r2SCAN meta-GGA predicts that Ga1 Ni2 Y2 (space group Immm, no. 71) has a width of hyperbolic range of 0.00 eV and a mean interband ε2 from 800 to 2500 nm of 33.
r2SCAN meta-GGA predicts that Ge3 La2 Pd1 Pt4 (space group P-4m2, no. 115) has a width of hyperbolic range of 0.00 eV and a mean interband ε2 from 800 to 2500 nm of 28.
r2SCAN meta-GGA predicts that Ca3 Ir2 Zn9 (space group Immm, no. 71) has a width of hyperbolic range of 0.00 eV and a mean interband ε2 from 800 to 2500 nm of 48.
r2SCAN meta-GGA gives thorium disilicide (ThSi2) (space group I4_1/amd, no. 141) a width of hyperbolic range of 0.00 eV and a mean interband ε2 from 800 to 2500 nm of 49.
r2SCAN meta-GGA gives Ca1 La2 Rh1 (space group R-3m, no. 166) a width of hyperbolic range of 0.00 eV and a mean interband ε2 from 800 to 2500 nm of 32.
r2SCAN meta-GGA gives Mg4RhPt3 (space group I4/mmm) a width of hyperbolic range of 0.00 eV and a mean interband ε2 from 800 to 2500 nm of 40.
r2SCAN meta-GGA predicts that Nb2 Ru1 Ta2 (space group I4/mmm, no. 139) has a width of hyperbolic range of 0.00 eV and a mean interband ε2 from 800 to 2500 nm of 52.
r2SCAN meta-GGA gives HoMg2 (space group P63/mmc) a width of hyperbolic range of 0.00 eV and a mean interband ε2 from 800 to 2500 nm of 42.
r2SCAN meta-GGA gives Ga1 Hf2 Ti1 (space group P4/mmm, no. 123) a width of hyperbolic range of 0.00 eV and a mean interband ε2 from 800 to 2500 nm of 51.
r2SCAN meta-GGA predicts that Ag1 C1 La2 Ru1 (space group P4/mmm, no. 123) has a width of hyperbolic range of 0.00 eV and a mean interband ε2 from 800 to 2500 nm of 20.
r2SCAN+rVV10 gives Ca2YTe3 (space group Immm) a width of hyperbolic range of 0.00 eV and a mean interband ε2 from 800 to 2500 nm of 1.3.
r2SCAN meta-GGA predicts that As1 Bi2 Pd3 (space group Cmc2_1, no. 36) has a width of hyperbolic range of 0.00 eV and a mean interband ε2 from 800 to 2500 nm of 56.